Computed values

F on O's site next to Zr on La's site in hexagonal La2O3 (P-3m1) (charge +1, spin 1/2, on the O site with 6 La at a mean 2.73 Å, about C1 symmetry, nucleus: La with 7 O at 2.37 to 2.97 Å, 3.57 Å from the atom with the most spin) was studied in HSE06 (remark: hardly checked against measurements for such a metal; the isotropic part lacks core polarization), where its principal ¹³⁹La hyperfine value (smallest in size) equals 2.18 MHz, its principal ¹³⁹La hyperfine value (middle in size) equals -11.5 MHz and its principal ¹³⁹La hyperfine value (largest in size) equals -13.5 MHz.